Crystal & Symmetry & System & Method & Result \\
\hline
Mg2ZnO3 & P21/m & neutral Zn vacancy, 24-atom cell & HSE03 & theoretical widest gap near the Fermi level 4.293 eV; theoretical gap between filled and empty levels 0.000 eV; net spin moment of the cell 2 μB; largest spin moment on one atom 0.308 μB \\
nickel monoaluminide & R$\bar{3}$m & (10$\bar{1}$0) surface plane, slab thickness = 5.5 Å & GGA-PBE & density of states within about 0.2 eV of the Fermi level 0.756 states/eV per atom \\